We ran transition-state theory on r2SCAN+rVV10 on H2 adsorbed on a full inhibitor layer of butylphosphonic acid (bound by BuPO3H2 + OH* → PC4H10O3* + H2O; 3.4 per nm²) on amorphous MoO₃ with an OH density of 4.1 nm⁻², as a model of native Mo oxide (in-plane cell area 1.46 nm²) (remark: this method missed its lab check on layers' densities and losses; one patch of a glass that a learned potential made; the reference surface relaxed to a lower form) and found that its log₁₀ of the Arrhenius prefactor for desorption of the intact molecule, in s⁻¹, at 250 °C is 12.7, its log10 of the molecular desorption rate constant in s⁻¹ at 150 °C is 12.9, its log10 of the molecular desorption rate constant in s⁻¹ at 250 °C is 12.9, its log10 of the molecular desorption rate constant in s⁻¹ at 350 °C is 12.8 and its log10 of the molecular desorption rate constant in s⁻¹ at 450 °C is 12.8.